First-principles data

formula; symmetry; system; method; remark; eQV_zz/h (⁶⁷Zn) [MHz]; integrated spin magnetization in the atom's Voronoi volume [electrons]
wurtzite zinc(II) oxide; P6₃mc; zinc monovacancy adjacent to a substitutional lithium impurity at the zinc site, charge -1, spin 1, about C1 symmetry, nucleus: Zn with 4 O at 1.93 to 2.01 Å, 3.97 Å from the atom with the most spin; r2SCAN on HSE06 geometries; -; 10.3; 0.013
rutile stannic oxide; -; substitutional zinc impurity at the tin site, charge 0, spin 1, about C2v symmetry, nucleus: Zn with 4 O at 1.98 to 2.08 Å, part of the defect, 2.32 Å from the atom with the most spin; DD-PBE0 on HSE06 geometries; a lower, rearranged state exists; 18.8; -0.006